Calculated properties

r2SCAN+rVV10 predicts that HfO2 (polar orthorhombic Pca2₁) doped with Sr on 3.12% of the cation sublattice and charge-balanced by vacancies on 1.56% of O sites ((001) thin film under -3% biaxial strain, one quasirandom Hf31SrO63 supercell) has an effective coordination number of Sr of 6.1, a mean bond length of Sr of 2.414 Å, an effective coordination number of Hf of 6.7, a mean bond length of Hf of 2.105 Å, an effective coordination number of O of 3.4 and a mean bond length of O of 2.104 Å.